{"formula": "H-terminated Si(111) (one H per surface Si atom)", "case": "loss peak (mostly the Si-H stretch of SiH bonded to three Si) in the infrared difference spectrum (after less before, reacting groups only, field normal to the surface, 20 cm-1 line width) of the step Si-H* + SiMe3(NMe2) → Si-SiMe3* + HNMe2, cell covering 1.2 square nanometres", "xc": "r2SCAN+rVV10", "remark": "the product may have lower forms", "band position (harmonic approximation) [cm^-1]": 2151}
{"formula": "hydroxylated (101) face of α-cristobalite SiO₂ with 4.9 OH nm⁻² present as single silanols", "case": "band of the symmetric Ru-C stretch of CH bonded to two C and Ru (one mode per cell) at the reacting site after the step O-H* + Ru(EtCp)(dmpd) → O-Ru(EtCp)* + Hdmpd (dmpd = 2,4-dimethylpentadienyl), cell covering 1.6 square nanometres", "xc": "r2SCAN+rVV10", "remark": "such values missed their lab check in r2SCAN+rVV10; the product may have lower forms; less sure, as it couples to atoms that were held", "band position (harmonic approximation) [cm^-1]": 447, "harmonic wavenumber ν̃ of the deuterated analogue (D instead of H) [cm^-1]": 415}
{"formula": "monoclinic HfO2", "sg": "P21/c", "case": "Ba on Hf's site next to C on O's site, charge +2, at a 3-fold site of O, C1 symmetry, local vibrational mode: the 2nd highest of 3, mainly a stretch of O-C", "xc": "RPBE at r2SCAN's lattice", "remark": "its lab check passed, but had no case like this; the structure may be metastable in r2SCAN", "harmonic wavenumber ν̃ [cm^-1]": 1144}
{"formula": "otherwise H-passivated Ge(001)-(2×1) surface", "case": "band of the umbrella of SiH3 bonded to Ge (2 modes per cell) at the reacting site after the step Si2H6(g) → SiH3* + SiH3* (at the two atoms of one dimer (bare Ge and bare Ge)), cell covering 2.6 square nanometres", "xc": "PBEsol", "remark": "the product may have lower forms", "intensity-weighted band center in the harmonic approximation [cm^-1]": 797}
{"formula": "4H-silicon carbide", "case": "(Oᵢ–Cᵢ) defect complex, 4H polytype, charge +2, Cs symmetry, local vibrational mode: the highest of 6 found about its light atoms, mainly a stretch of C-C", "xc": "HSE06 at r2SCAN's lattice", "remark": "further local modes may be missing", "harmonic wavenumber ν̃ [cm^-1]": 1534}
{"formula": "β-silicon nitride", "sg": "P6₃/m", "case": "(Hᵢ–Al_Si) defect complex, charge 0, C1 symmetry, local vibrational mode: the 2nd highest of 5, a bend or wag of H across its bond to N", "xc": "r2SCAN", "harmonic wavenumber ν̃ [cm^-1]": 1388, "harmonic LVM frequency for ¹⁵N instead of ¹⁴N at one nitrogen located 1.06 Å from the defect hydrogen [cm^-1]": 1385}
{"formula": "hydroxylated α-Al₂O₃(0001) (15.3 bridging OH/nm²)", "case": "band of the Mo-O stretch of O bonded to Al and Mo (mixed with the bend of OH bonded to two Al; one mode per cell) at the reacting site after the step O-H* + MoCl5 → O-MoCl4* + HCl, cell covering 1.4 square nanometres", "xc": "r2SCAN+rVV10", "remark": "such values missed their lab check in r2SCAN+rVV10; the product may have lower forms", "band position (harmonic approximation) [cm^-1]": 920}